DFT-r2SCAN gives a freestanding NW (wire axis ∥ [110], D = 1.33 nm) of Au (#225) (23 atoms per period) (remark: not checked against measurements) an energy per atom relative to the bulk crystal at 0 K of 0.328 eV atom⁻¹ and an excess energy normalized by the nominal surface area at 0 K of 0.99 J/m^2.
PBEsol on rescaled r2SCAN geometries predicts that a freestanding NW (wire axis ∥ [100], D = 1.64 nm) of CoSi$_{2}$ (#225) (Co$_{30}$Si$_{60}$ per period, 90 atoms in total) (remark: not checked against measurements; partly reconstructed from the ideal cut) has an energy per atom relative to the bulk crystal at 0 K of 0.425 eV atom⁻¹ and an excess energy normalized by the nominal surface area at 0 K of 2.24 J/m^2.